Computed values

We ran r2SCAN on rhombohedral Ca4Ag2AuZn (space group R-3m) (remark: metallic, and in good metals electrons carry most of the heat) and found that its K/G is 2.81, its longitudinal sound velocity is 3.43 km/s, its transverse speed of sound is 1.68 km/s, its Debye-averaged speed of sound is 1.89 km/s, its T_Debye is 194 K and its minimum lattice thermal conductivity is 0.45 W m-1 K-1.
When rhombohedral Zr4AsP3 (space group R-3m) is calculated with r2SCAN, the 400–700 nm absorption cross section per volume of a sphere in water in the small-particle limit is 19 μm²/μm³ and the 700–1350 nm absorption cross section per volume of a sphere in water in the small-particle limit is 7.2 μm²/μm³.
We ran r2SCAN on Sr2AuSn (space group P21/m) and found that its lightness in the CIE L*a*b* color space is 75, its CIELAB a* is 3, its CIE b* is 7 and its metric chroma C*ab is 7.
We ran r2SCAN with spin–orbit coupling on Mg4Zn3Sb2O12 (space group C2/c) and found that its energy separation of the spin-split valence bands is 0.00 meV, its valence-band spin-splitting strength αv is 0.00 eV Å, its conduction-band spin splitting Δc is 0.00 meV and its CB spin-splitting coefficient α is 0.00 eV Å.